Computed values

## Ca₃SiSe (Imma), biaxially strained by -3% in the (001) plane
PBEsol results
remark: doubtful: the gap is so narrow that the bands may be inverted
hole effective mass (harmonic mean over directions): 0.552 m_0